Simulation summary

PBE0-D3(BJ)//ωB97X-D3(BJ) predicts that the gas-phase ion-pair formation e⁻ + SiH3(CH2Ph) → SiH2(CH2Ph)⁺ (rearranged) + H⁻ + e⁻ (remark: not checked against measurements) has a thermochemical threshold Eth(0 K) of 9.50 eV.